Calculated properties

Crystal	Symmetry	Case	Functional	Remark	Result
amorphous ZrO2 on amorphous Al2O3	-	O atom (bonded to 3 Al at 1.78 to 1.97 Å; 2.4 Å from the defect's centre; 1.6 Å into the amorphous Al2O3 from the interface) at an O vacancy (charge 0; 0.3 Å into the amorphous Al2O3 from the interface) in a stack	r2SCAN ΔSCF on HSE06 geometries	atoms' shifts narrowly missed their lab check; one small model of the interface	core-level O 1s binding-energy shift (relative to the same atom without the defect) 0.10 eV
Mo (110), bare	-	reaction Mo(MeCp)(CO)2(NO) → O* + C8H7MoNO2* (Mo(MeCp)(CO)2(NO) = dicarbonyl(methylcyclopentadienyl)(nitrosyl)molybdenum) at a full inhibitor layer of (dimethylamino)trimethylsilane (bound by SiMe3(NMe2) → SiC5H14N* + ½ H2; 2.0 per nm²), less one molecule per cell,, 1.54 nm² periodic slab model	optB88-vdW//r2SCAN+rVV10	not checked against measurements	reaction energy (from the separated reactants to the adsorbed products) -8.89 eV
β-silicon nitride	P63/m	interstitial N, M_tot = 0 μ_B at q = -1, M_tot = 1 μ_B at q = -2, metastable state at q = -1	DFT-r2SCAN	one charge is never the lowest (negative U); this method missed its lab check	transition level above valence band (-1/-2) 3.33 eV; transition level below conduction band (-1/-2) 1.66 eV
low-density a-InGaZnO4 (ρ = 5.53 g/cm³)	-	Ga atom (with a share of the trapped electrons; neighbours O at 1.89, 1.91 and 1.94 Å; nearest metal Zn at 2.55 Å; 1.39 Å from the defect) at an O vacancy (charge 0; the missing O was bonded to 2 In, 1 Ga and 1 Zn; nearest metals Ga at 1.4 Å, Zn at 1.6 Å, In at 2.5 Å, In at 2.9 Å and Ga at 3.1 Å)	HSE06 on r2SCAN geometries	such values missed their lab check; a learned potential made the glass; the sign means little, as η is near 1	quadrupole coupling C_Q of ⁷¹Ga 16.4 MHz; field-gradient asymmetry η 0.90
As DB with one Al, one Ga and one In back bond near the Al2O3/As-terminated In0.5Ga0.5As(001) interface	-	1.1 Å into the In0.5Ga0.5As from interface 1, the upper As-terminated (001) face of In0.5Ga0.5As against Al2O3, total charge 0, reaction: As• + H2 → As-H + H	DFT-HSE06	one path at one site in one model; the released atom ends up bonded, not free; more than one step, with one saddle converged; not checked against measurements	forward barrier 0.80 eV; reverse barrier 1.09 eV
cubic yttrium(III) oxide	-	interstitial O, charge +1, spin 1/2, about C1 symmetry, nucleus: Y with 6 O at 2.16 to 2.32 Å, 2.29 Å from the atom with the most spin	PBEsol on HSE06 geometries	the isotropic part lacks core polarization	isotropic ⁸⁹Y hyperfine coupling a 3.74 MHz; axial ⁸⁹Y hyperfine coupling b (A∥ = a + 2b) -0.02 MHz
monoclinic ZrO2	P21/c	Ag on Zr's site, with the pure elements as reservoirs	DFT-HSE06	a hybrid suits this metal reservoir poorly; not checked against measurements	formation energy with Fermi level in mid gap 11.62 eV; most stable charge with Fermi level in mid gap -2 e; formation energy with Fermi level at valence band top (charge +1) 13.33 eV; formation energy with Fermi level at valence band top (charge 0) 14.02 eV; formation energy with Fermi level at valence band top (charge -1) 14.82 eV; formation energy with Fermi level at valence band top (charge -2) 16.89 eV
indium-doped HfO2 in the polar Pca2_1 phase, In on 18.8% of cation sites with compensating V_O on 4.69% of O sites	-	zero stress, single Hf26In6O61 SQS, homogeneous polarization switching via Pbcm, O ions crossing the cation planes	r2SCAN+rVV10	-	volume per cation site (at the transition state) 33.28 Å³; calculated band gap (at the transition state) 2.99 eV
Ar–Ga pair (neutral atoms, isolated)	-	lowest-energy electronic solution found, vs. two non-interacting atoms	scalar-relativistic MP2	not checked against measurements	interaction energy (0.8 Å apart) 207.4 eV; interaction energy (0.9 Å apart) 135.4 eV; interaction energy (1 Å apart) 90.96 eV; interaction energy (1.1 Å apart) 61.57 eV; interaction energy (1.2 Å apart) 41.66 eV; interaction energy (1.3 Å apart) 28.23 eV
TaCl4(PH3)⁺ formation from gas-phase TaCl5(PH3) (e⁻ + TaCl5(PH3) → TaCl4(PH3)⁺ + Cl + 2e⁻)	-	-	r2SCAN-D4//ωB97X-D3(BJ)	not checked against measurements	thermochemical threshold energy at 0 K 10.46 eV
an O vacancy in amorphous In-Zn oxide (In:Zn = 1:3)	-	153-atom sample no. 3, Fermi level at the conduction band minimum, against ½O2	DFT-r2SCAN	a learned potential made the glass; not checked against measurements	lowest formation energy plus long-range migration barrier (charge +2) 3.07 eV
free-standing (011) slab of polar orthorhombic (Pca21) Hf0.5Zr0.5O2 with 8 cation layers	-	4 H2O adsorbed for every 37 Å² of each face, alternately stacked Hf and Zr planes, polar direction parallel to c	LDA on r2SCAN+rVV10 geometries	not checked against measurements; includes the effect of the field from its faces' net charge	excess energy per surface area (mean of both faces, relative to the crystal and free H2O at 0 K) -0.840 J/m²; energy relative to the bulk monoclinic (P21/c) phase and free H2O at 0 K -202.5 meV per cation
gaseous P(tBu)Cl2	-	name: (tert-butyl)dichlorophosphine	ωB97M-V//ωB97X-D3(BJ)	-	P 3p share of the extra electron's orbital in the relaxed anion 67 %; Cl 3p share of the extra electron's orbital in the relaxed anion 25 %; root-mean-square radius of the extra electron's orbital in the relaxed anion 1.9 Å
N–Co pair (neutral atoms, isolated)	-	different orbitals for different spins, lowest state found	scalar-relativistic LDA	unlike r2SCAN's	net number of unpaired spins (1.2 Å apart) 0.00; net number of unpaired spins (1.3 Å apart) 0.00; net number of unpaired spins (1.4 Å apart) 0.00
the gas-phase dissociation GeFI2⁻ → GeFI⁻ + I	-	-	ωB97M-V//ωB97X-D3(BJ)	not checked against measurements	dissociation energy at 0 K 3.14 eV
otherwise H-passivated Si(110) surface	-	reaction GeH3Cl(g) → GeH3* + Cl* (dissociative adsorption) at two bonded surface atoms (bare Si and bare Si), 1.25 nm² simulation cell	transition-state theory on HSE06-D3(BJ)//r2SCAN+rVV10	r2SCAN+rVV10 missed its lab check on barriers	log10 of the rate of crossing the barrier in s⁻¹ (from the gas at 1 Torr, per free site, 600 °C) 4.4; log10 of the rate of crossing the barrier in s⁻¹ (from the gas at 1 Torr, per free site, 800 °C) 3.9; log10 of the rate of crossing the barrier in s⁻¹ (from the gas at 1 Torr, per free site, 1000 °C) 3.6; log10 of the rate constant of crossing the barrier in s⁻¹ (from the adsorbed state, 400 °C) 11.7; log10 of the rate constant of crossing the barrier in s⁻¹ (from the adsorbed state, 600 °C) 11.9; log10 of the rate constant of crossing the barrier in s⁻¹ (from the adsorbed state, 800 °C) 11.9
substrate-free alpha-Al2O3 film (R-3c corundum) with (01-12) orientation and 10 layers of cations	-	indexed with a = 4.8 Å, b = 4.8 Å, c = 13.0 Å, no adsorbates	r2SCAN+rVV10	not checked against measurements	mean cation Bader charge in cation layer 1 (counted from the surface, mean of both faces) 2.50 e; mean cation Bader charge in cation layer 2 (counted from the surface, mean of both faces) 2.51 e; mean cation Bader charge in cation layer 3 (counted from the surface, mean of both faces) 2.52 e; mean cation Bader charge in cation layer 4 (counted from the surface, mean of both faces) 2.52 e; mean cation Bader charge in cation layer 5 (counted from the surface, mean of both faces) 2.52 e
carbon-doped oxide (SiCOH) with one CH3 per Si (amorphous Si22C22O33H66 model)	-	one H2O molecule, single-cell bottleneck, center-to-nearest-atom distance 1.41 Å in the pristine glass, closest approach 2.10 Å between H and O, evaluated at the transition state	r2SCAN+rVV10	the glass is a bond-switching model	harmonic wavenumber of the guest with the glass held still (highest mode) 3830 cm-1; harmonic wavenumber of the guest with the glass held still (2nd highest mode) 3690 cm-1; harmonic wavenumber of the guest with the glass held still (3rd highest mode) 1620 cm-1; harmonic wavenumber of the guest with the glass held still (4th highest mode) 480 cm-1; harmonic wavenumber of the guest with the glass held still (5th highest mode) 390 cm-1; harmonic wavenumber of the guest with the glass held still (6th highest mode) 330 cm-1
B20 ruthenium monosilicide	-	Al interstitial defect	r2SCAN with HSE06 band edges	an unsure finite-size correction; a lower state may be missing; spin-orbit coupling matters here, and is left out; this method missed its lab check	transition level above valence band (+3/+2) 0.34 eV; transition level below conduction band (+3/+2) 0.40 eV
amorphous indium gallium zinc oxide (In:Ga:Zn = 1:1:2 in atomic ratio) with interstitial hydrogen	-	-	DFT-r2SCAN	a learned potential made the glass; not checked against measurements; the RPA puts such levels lower in energy	standard deviation over sites of the transition level (+1/-1, counting only the hydride at -1) 0.18 eV
bare Cu2O(111)	-	ordered monolayer of the amine C10H6F17N (R-NH2 → RNH2*, R = 1H,1H,2H,2H-perfluorodecyl)	rev-vdW-DF2	this kind of calculation missed its lab check; a non-stoichiometric surface may be more stable; at one density or more, includes a rearrangement of the surface; at one density or more, the reference surface relaxed to a lower form	packing density with the lowest energy per molecule (out of 1.61, 2.15 and 3.23) 1.61 molecules/nm²
OH-terminated a-MoO3 (4.1 OH/nm²) as a model for molybdenum native oxide	-	reaction O-H* + Hf(NO3)4 → O-Hf(NO3)3* + HNO3, in-plane cell area 1.46 nm², pressure of the gas 10 Pa	transition-state theory on rev-vdW-DF2//r2SCAN+rVV10	this method missed its lab check on sticking probabilities; one patch of a glass that a learned potential made	Arrhenius activation energy of the reaction from the adsorbed state (250 °C) 0.33 eV; log10 of the rate constant of the reaction from the adsorbed state in s⁻¹ (250 °C) 10.9; log10 of the reaction probability per collision (250 °C) -0.6
gaseous Nb(OH)4	-	name: tetrahydroxoniobium	ωB97X-D3(BJ)	-	Hirshfeld charge on the Nb atom 0.88 e; Hirshfeld charge on each hydroxo ligand -0.22 e; Hirshfeld spin population on the Nb atom 0.83; Hirshfeld spin population on each hydroxo ligand 0.04
Tc–Hf pair (neutral atoms, isolated)	-	lowest-energy electronic solution found, vs. two non-interacting atoms	scalar-relativistic CCSD(T)	not checked against measurements; lacks spin-orbit coupling, which matters here	interaction energy (1.1 Å apart) 122.7 eV; interaction energy (1.2 Å apart) 72.33 eV; interaction energy (1.3 Å apart) 41.32 eV